Simulation summary

r²SCAN predicts that Y9C in P63/mmc (remark: the magnetic order is undecided) has a largest atomic moment of 0.34 μB and a lead of parallel spins over the best other order of 0.0 meV per magnetic atom. r2SCAN+U predicts that ScMo2(BO3)3 in P-3c1 has a largest atomic moment of 1.82 μB, a magnetisation of 0.00 T and a lead of parallel spins over the best other order of -6 meV per magnetic atom. r²SCAN predicts that Nb3Fe3C in Fd-3m has a largest atomic moment of 2.67 μB, a magnetisation of 0.75 T, a size of the spin polarisation at Fermi level of 41 % and a lead of parallel spins over the best other order of 161 meV per magnetic atom. r²SCAN gives Ca2TiReO6 in P-1 a largest atomic moment of 0.97 μB and a magnetisation of 0.00 T. r²SCAN gives RbTiCdAs2 in Imma (remark: the magnetic order is undecided) a largest atomic moment of 0.83 μB, a magnetisation of 0.08 T, a size of the spin polarisation at Fermi level of 97 % and a lead of parallel spins over the best other order of 1 meV per magnetic atom. r2SCAN+rVV10 gives Ta7S12 in C2/m (remark: the magnetic order is undecided) a largest atomic moment of 0.44 μB, a magnetisation of 0.00 T, a size of the spin polarisation at Fermi level of 0.00 % and a lead of parallel spins over the best other order of 0.0 meV per magnetic atom. r²SCAN predicts that VCrRu2 in Fm-3m (remark: the magnetic order is undecided) has a largest atomic moment of 2.68 μB, a magnetisation of 0.00 T, a size of the spin polarisation at Fermi level of 0.00 % and a lead of parallel spins over the best other order of -1 meV per magnetic atom. r2SCAN+U+rVV10 gives CrRuSbO7 in Cc a largest atomic moment of 2.07 μB, a magnetisation of 0.22 T, a size of the spin polarisation at Fermi level of 93 % and a lead of parallel spins over the best other order of -43 meV per magnetic atom. r²SCAN predicts that Ca3LaMnBi5 in R-3m has a largest atomic moment of 4.40 μB, a magnetisation of 0.00 T, a size of the spin polarisation at Fermi level of 0.00 % and a lead of parallel spins over the best other order of -113 meV per magnetic atom. r2SCANh predicts that La2NiRuO6 in P21/c has a largest atomic moment of 1.66 μB, a magnetisation of 0.00 T and a lead of parallel spins over the best other order of -3 meV per magnetic atom. r²SCAN predicts that ZnMo2O5 in P3m1 (remark: the magnetic order is undecided) has a largest atomic moment of 1.00 μB, a magnetisation of 0.03 T and a lead of parallel spins over the best other order of 0.0 meV per magnetic atom. r2SCAN+U gives Mg2CoO4 in Fd-3m a largest atomic moment of 3.06 μB, a magnetisation of 0.00 T and a lead of parallel spins over the best other order of -50 meV per magnetic atom.